Calculated properties

compound & space group & case & method & remark & result \\
\hline
Si$_{0.5}$Ge$_{0.5}$(100) with OH-terminated Si and H-terminated Ge on every dimer, on alternate sides of the row & - & reaction O-H* + Ti(NMe2)4 → O-Ti(NMe2)3* + HNMe2 (first ligand exchange), 1.22 nm² cell & r²SCAN+rVV10 & one random arrangement of the alloy & zero-point vibrational energy (ZPVE) correction to the barrier height, measured from the adsorbed state -0.07 eV; change in the transition-state energy on including ZPE, versus separated reactants -0.06 eV; ZPE correction to the adsorption energy of the unreacted adsorbed state 0.01 eV; difference in zero-point energy between the separated products and the separated reactants (products minus reactants) 0.04 eV \\
Cu (copper) & Fm$\bar{3}$m & ordered substitutional alloy with Mg occupying 1/16 of the Cu sites, neutral Cu15Mg cell of symmetry Im-3m, in tension along [110], other stresses relaxed & DFT (r2SCAN) & - & Cauchy stress at 1% tensile strain 1.30 GPa; Cauchy stress at 2.5% tensile strain 2.80 GPa; Cauchy stress at 5% tensile strain 4.31 GPa; Cauchy stress at 6.2% tensile strain 4.55 GPa; Cauchy stress at 7% tensile strain 4.55 GPa; Cauchy stress at 7.5% tensile strain 4.56 GPa \\